## zinc-blende GaSb (F-43m), Ga on Sb's site, in its lowest form at each charge
HSE06 results
remark: not checked against measurements
triply degenerate eigenvalue of the elastic dipole tensor (q = -2, E<sub>F</sub> = E<sub>v</sub>, > 0 for dilatation of the crystal): -2.4 eV

## one Br atom on free-standing graphene with a four-atom hole (one C and its three neighbours)
transition-state theory on RPBE-D3(0) on r2SCAN+rVV10 geometries results
remark: not checked against measurements; bonds of the sheet break open; rough, by a factor of ten or more; no tunnelling
log₁₀ of the rate in s⁻¹ of crossing the membrane's permeation barrier from the landing site (T = 25 °C): -19.2
log₁₀ of the rate in s⁻¹ of crossing the membrane's permeation barrier from the landing site (T = 400 °C): -2.1

## α-cristobalite SiO2(101) with 4.9 single silanols per nm², band of the bend of OH bonded to Si (mixed with the Si-O stretch of OH bonded to Si; motion of the slab's own bonds; the lower in wavenumber of 2 such; one mode per cell) at the reacting site before the step O-SiMe3* + MoO2Cl2 → O-MoO2Cl* + SiMe3Cl (earlier: SiMe3(NMe2) binds at O-H and loses NMe2 as HNMe2), 1.6 nm² cell
GGA-PBEsol results
remark: not checked against measurements; rough, from few k-points
sum of the two in-plane components of the infrared intensity per cell: 44 km/mol

## aqueous-phase Ge–Ge cleavage reaction of Ge(OH)F<sub>2</sub>-GeH<sub>3</sub> (a cluster model for Ge) with HF, plus 3 explicit H2O, etchant conc. 1 M, proceeding associatively
ωB97M-V/SMD//B3LYP-D4 results
remark: this method missed its lab check
ΔG<sub>RC</sub> relative to isolated reactants (T = 25 °C): 23.9 kJ mol⁻¹
ΔG‡(TS1) vs. separated reactants (Ge–F formation + H transfer, 25 °C): 27.2 kJ mol⁻¹
Gibbs energy of the addition intermediate at 25 °C measured from the isolated reactants: 26.1 kJ mol⁻¹
free-energy change at 25 °C on going from the separated reactants to the second transition state (in which Ge–Ge breaks and H is transferred): 199.2 kJ mol⁻¹
relative Gibbs energy of the post-reaction complex (25 °C, separated reactants as zero): 26.3 kJ mol⁻¹